- amorphous multicomponent oxide with In, Ga and Zn cations in a mole ratio of 1:1:2, In atom (neighbours O at 2.05, 2.07, 2.07 and 2.11 Å; nearest metal Zn at 2.94 Å; 3.15 Å from the defect) at interstitial H (charge 0; as H on metal; nearest metals Zn at 1.8 Å, Ga at 2.7 Å, Zn at 2.9 Å, In at 2.9 Å and In at 3.2 Å): LAK on r2SCAN geometries (remark: a learned potential made the glass; the structure isn't a minimum in HSE06; this form is never the stable one in HSE06) net s spin on the atom (in its PAW sphere) -0.001 electrons, net p spin on the atom (in its PAW sphere) -0.002 electrons, net d spin on the atom (in its PAW sphere) 0.000 electrons
- clean a-InGaZnO4 slab, C atom (in C2H8NSi; bonded to 3 H and N; C-N 1.50 Å) of reacted SiH3(NMe2) (split into C2H8NSi (on O and Zn) and H (on Ga)), θ = 0.86 nm⁻²: r2SCAN+rVV10 (remark: one small patch, and a learned potential made the glass; other products may be lower) shortest bond length C-H 1.09 Å, longest bond length C-H 1.10 Å, height above the adsorbate-free surface's top heavy atom 1.1 Å
- BF* + H* → HF* + B* on Mo(110): harmonic transition-state theory on RPBE//rev-vdW-DF2 (remark: only an estimate, as no saddle converged) log10 of the forward rate constant in s⁻¹ (200 °C, per site at unit coverages) -13.7, log10 of the forward rate constant in s⁻¹ (300 °C, per site at unit coverages) -9.0, log10 of the forward rate constant in s⁻¹ (400 °C, per site at unit coverages) -5.6, log10 of the backward rate constant in s⁻¹ (300 °C, per site at unit coverages) 8.1
- perovskite cell of 4 SrTiO3 units with 1 of its titanium atoms replaced by hafnium, (110)-oriented film under 0% biaxial strain, space group P1, pseudocubic setting with a ≤ b: LDA (remark: not checked against measurements; for one orientation of the dopants; omits the quantum motion that keeps real SrTiO3 non-polar; includes local shifts around the defects) mean polar displacement of Ti along a 0.032 Å, mean polar displacement of Ti along b 0.037 Å, mean polar displacement of Ti along c 0.056 Å
- α-GaN, Ga-site Y (Y_Ga), charge state 0, defect concentration 1×10²⁰ cm⁻³, orientational average: HSE06 (partly with r2SCAN force constants) + T-matrix and Boltzmann transport (remark: the same calculation in r2SCAN missed its lab check; from a small supercell, whose images affect the defect strongly) lattice thermal conductivity at 200 K 177 W/(m K), lattice thermal conductivity at 400 K 99.4 W/(m K), lattice thermal conductivity at 600 K 70.8 W/(m K)
- gaseous Zr(NH2)⁻, triplet, anion of: amidozirconium: r2SCAN-D4//ωB97X-D3(BJ) (remark: the singlet is spin-contaminated, so the true gap is probably about twice this) electronic energy of the singlet relative to the triplet 0.18 eV
- Si3N4 glass, reaction Si-N + NH3 → Si-NH2 + H-N of one molecule with one Si-N bond, single 1.8 Å bond picked for low TS energy, attacked Si 4-fold coordinated by N, leaving N 3-fold coordinated by Si with its other bonds at 114° and 115° to this one: transition-state theory on r2SCAN+rVV10 (remark: not checked against measurements; a learned potential made the glass; other bonds change too; the attacked bond doesn't fully break; no tunnelling or back reaction) log10 of the rate per bond in s⁻¹ (in equilibrium with the gas at 1 bar, 400 °C) -2.8, log10 of the rate per bond in s⁻¹ (in equilibrium with the gas at 1 bar, 900 °C) 0.2
- a free-standing (-111) film of 6 cation layers cut from monoclinic (P21/c) HfO2, bare, doped with 2 Sm for Hf and 1 O vacancy per 44 Å² cell, dopants in the outermost cation layer: r2SCAN on r2SCAN+rVV10 geometries (remark: the same calculation in r2SCAN+rVV10 missed its lab check) segregation energy from the film's middle (negative if favorable) -1.382 eV per Sm
- a-SiO2 (4.1 OH/nm²), reaction [C5H13O2Si]* + Mo(cht)(CO)3 → [C5H13O2Si]Mo(cht)(CO)2* + CO (Mo(cht)(CO)3 = tricarbonyl(cycloheptatriene)molybdenum) at a full inhibitor layer of trimethoxy(propyl)silane (bound by Si(nPr)(OMe)3 + H* → SiC5H13O2* + CH4O; 2.8 per nm²), 1.45 nm² supercell: rev-vdW-DF2//r2SCAN+rVV10 (remark: not checked against measurements; one patch of a glass that a learned potential made; the slab has a lower form) reaction energy (from the separated reactants to the adsorbed products) 1.33 eV, reaction energy (from the separated reactants to the separated products) 1.46 eV
- gas-phase reaction Si(CH3)3(N(CH3)2) + C6H5OH → Si(CH3)3(OC6H5) + HN(CH3)2, second reactant: a molecular model of a phenolic hydroxyl; surface modeled: an oxidised carbon mask, or a resist: ωB97X-D3(BJ) Si-O distance (new bond in the first product) 1.67 Å, Si-O Mayer bond order (new bond in the first product) 1.07, Hirshfeld charge on the Si in the first product 0.44 e, H-N distance (new bond in the second product) 1.01 Å, H-N Mayer bond order (new bond in the second product) 0.98
- transition state for gas-phase ligand exchange between ReCl5 and Si2H6 to give ReHCl4 and SiH3SiH2Cl, on the triplet surface: ωB97X-D3(BJ) Re-Cl distance (breaking bond) 2.42 Å, Re-Cl Mayer bond order (breaking bond) 0.58, Si-H distance (breaking bond) 1.81 Å, Si-H Mayer bond order (breaking bond) 0.29, Re-H distance (forming bond) 1.71 Å, Re-H Mayer bond order (forming bond) 0.59
- bare monoclinic HfO2(-111), ordered monolayer of the carboxylic acid C11H5F17O2 (R-COOH → RCOO* + H*, R = 1H,1H,2H,2H-perfluorodecyl, H* on a surface anion), 3.44 molecules per nm², 3 per cell: optB88-vdW on rev-vdW-DF2 geometries (remark: this kind of calculation missed its lab check; such changes were mostly too negative) change in work function on coating (the step in the vacuum level, with no band bending) -0.47 eV
- 4H-SiC, H–C complex (H_i–C_Si), polytype: 4H, defect charge: 0, total spin: 1/2, Si site: hexagonal, approx. defect point group: Cs: PBEsol on HSE06 geometries net spin on all the C atoms 0.69 electrons, net spin on all the H atoms 0.05 electrons, net spin on all the Si atoms 0.27 electrons
- zinc-blende GaP [F-43m, no. 216], interstitial Fe (Fe_i): HSE06 (remark: a lower state may be missing; less sure for a partly filled d or f shell; this method missed its lab check) transition level above valence band (+2/+1) 0.41 eV, transition level below conduction band (+2/+1) 1.85 eV, transition level above valence band (+1/0) 1.76 eV, transition level below conduction band (+1/0) 0.50 eV
- reaction Ir(EtCp)(chd)(g) + 13 HCOOH(g) → Ir(s) + 26 CO(g) + 43/2 H2(g), chd: 1,3-cyclohexadiene: optB88-vdW//rev-vdW-DF2 (remark: this method missed its lab check, putting depositions too far uphill) electronic reaction energy 29.46 eV, reaction free energy with each gas at 1 bar (200 °C) 1.55 eV, reaction free energy with each gas at 1 bar (300 °C) -3.10 eV, reaction free energy with each gas at 1 bar (400 °C) -7.78 eV
- H/Ge(110) surface, H-covered everywhere but the reaction site, reaction PH2C(CH3)3(g) → PH2* + C(CH3)3* (dissociative adsorption) at two bonded surface atoms (bare Ge and bare Ge), 1.36 nm² surface cell: rev-vdW-DF2//r2SCAN+rVV10 (remark: not checked against measurements) adsorption energy before reaction (negative if bound) -1.12 eV, reaction energy (from the separated reactants to the product) -1.04 eV
- pristine Ru(0001), reaction C5H7O2* + H2O → Hacac + OH* at a full inhibitor layer of acetylacetone (enol) (bound by Hacac → C5H7O2* + ½ H2; 2.5 per nm²), A = 1.57 nm², P = 10 Pa: transition-state theory on rev-vdW-DF2//r2SCAN+rVV10 (remark: r2SCAN+rVV10 missed its lab check on layers' densities and losses; a higher saddle may lie on the way) Arrhenius activation energy of the reaction from the adsorbed state (250 °C) 0.60 eV, log10 of the rate constant of the reaction from the adsorbed state in s⁻¹ (250 °C) 7.2, log10 of the reverse rate constant in s⁻¹ (250 °C) 8.9, log10 of the reaction probability per collision (250 °C) -6.4
- gas-phase dissociative electron attachment e⁻ + GeMe2I2 → GeMeI2⁻ + CH3: r2SCAN-D4//ωB97X-D3(BJ) (remark: not checked against measurements) thermochemical threshold energy at 0 K -0.06 eV
- wurtzite Al0.67Sc0.33N with Lu on 4.17% of the cation sites, stress-free, one quasi-random Al30Sc16Lu2N48 cell, uniform polarization reversal through the layered hexagonal structure: PBEsol (remark: not checked against measurements) switching barrier 50.5 meV per formula unit, energy of the reversed state relative to the start, with the dopants left in place 1.0 meV per formula unit, spontaneous polarization (half the charge switched along c) 103.5 μC/cm²
- w-Al0.67Sc0.33N with 6.25% Si and 2.08% compensating vacancies on the cation sublattice, 0 GPa, Al28Sc16Si3N48 quasirandom supercell, single configuration: LDA static permittivity perpendicular to c (at fixed strain) 10.09, static permittivity along c (at fixed strain) 13.96
- C2H4 adsorbed on TiN(100) exposing both N and Ti atoms: rev-vdW-DF2 zero-point energy change on adsorption 0.04 eV, net Bader charge on the adsorbate -0.07 e, work function change on adsorption (one adsorbate per 1.07 nm²) -0.12 eV, highest harmonic wavenumber of the adsorbate 3140 cm-1
- gaseous GaH2I, name: dihydridoiodogallium: ωB97X-D3(BJ) Hirshfeld charge on the Ga atom 0.39 e, Hirshfeld charge on each H atom -0.11 e, Hirshfeld charge on the I atom -0.17 e
- amorphous Ga-Zn oxide (Ga:Zn = 2:1): r2SCAN (remark: a learned potential made the glass) share of Ga atoms with coordination number 4 77 %, share of Ga atoms with coordination number 5 23 %, share of Ga atoms with coordination number 6 1 %
- gas-phase dissociative electron attachment e⁻ + Ru(CO)3(CNMe) → Ru(CO)3 + CNMe⁻ (as loosely held pieces), CNMe: methyl isocyanide: ωB97M-V//ωB97X-D3(BJ) (remark: not checked against measurements) thermochemical threshold energy at 0 K 2.11 eV
- the gas-phase dissociative ionization e⁻ + Mg(thd) → Mg + thd⁺ (rearranged) + 2 e⁻, thd: 2,2,6,6-tetramethyl-3,5-heptanedionato: ωB97M-V//ωB97X-D3(BJ) (remark: not checked against measurements) thermochemical threshold energy at 0 K 9.21 eV
- InMe3 adsorbed on bare Si0.5Ge0.5(100), with buckled dimers (p(2×2)), coverage 0.82 per nm², reacted: split into InCH3 (on Ge and Si), CH3 (on Ge) and CH3 (on Si), 2 In-C bonds opened: rev-vdW-DF2//r2SCAN+rVV10 (remark: the same calculation in r2SCAN+rVV10 missed its lab check; one random arrangement of the alloy) reactive adsorption energy from the gas (negative if exothermic) -3.63 eV
- gas-phase reaction GaH(NMe2)2 → GaH(NMe2) + NMe2: PBE0-D3(BJ) Ga-N distance to the leaving ligand in the reactant 1.815 Å, total Wiberg-Mayer bond order to the leaving ligand 0.98, relaxed force constant of the bond that breaks 363 N/m, Bader charge on the leaving ligand in the reactant -0.55 e, electronic dissociation energy to unrelaxed fragments 317 kJ/mol
- single gas-phase pair of neutral Zn and Re atoms, lowest-energy electronic solution found, vs. two non-interacting atoms: scalar-relativistic r2SCAN (remark: not checked against measurements) interaction energy (0.8 Å apart) 440.9 eV, interaction energy (0.9 Å apart) 264.0 eV
- SiHI3(ads) on the mixed Si–Ti termination of C54-TiSi2(131) (unit cell edges a < b < c): rev-vdW-DF2 (remark: an adsorbate has partly split; some starts fell apart, so it may be short-lived) zero-point energy change on adsorption -0.03 eV, net Bader charge on the adsorbate -0.97 e, work function change on adsorption (one adsorbate per 1.11 nm²) 0.17 eV, highest harmonic wavenumber of the adsorbate 2086 cm-1
- supported W_5 cluster on bare AlN(10-10), adsorbed without reacting with the surface: rev-vdW-DF2 (remark: the same calculation in r2SCAN+rVV10 missed its lab check; a larger cell may hold a lower, longer shape) energy of the heaped or upright form less the flat-lying form 0.58 eV
- the gas-phase dissociative electron attachment e⁻ + SiH(OEt)2 → Si(OEt)2 + H⁻: CCSD(T)//ωB97X-D3(BJ) (remark: not checked against measurements) thermochemical threshold energy at 0 K 0.96 eV
- gas-phase reaction CH3N(CH3)CHO → HN(CH3)2 + CO: ωB97M(2)//PBE0-D3(BJ) (remark: not checked against measurements) reaction enthalpy at 298 K 65.8 kJ/mol